DFT-r2SCAN gives Ta diffusion along the Σ9 (114)[1-10] symmetric tilt grain boundary in bcc Mo (remark: this method missed its lab check) an energy of Ta in the substitutional position above its ground-state configuration there of 0.00 eV, an energy of the Ta–vacancy pair on the Mo lattice sites above the Ta ground-state configuration there of 1.54 eV and a ΔE<sub>int</sub> for Ta (interstitial or interstitialcy, relative to the most stable Ta state there) of 1.48 eV.
DFT-r2SCAN gives Ta diffusion along the Σ5(210)[001] STGB in fcc Cu (remark: this method missed its lab check) an energy of Ta in the substitutional position above its ground-state configuration there of 0.00 eV, an energy of the Ta–vacancy pair on the Cu lattice sites above the Ta ground-state configuration there of 0.02 eV and a ΔE<sub>int</sub> for Ta (interstitial or interstitialcy, relative to the most stable Ta state there) of 0.06 eV.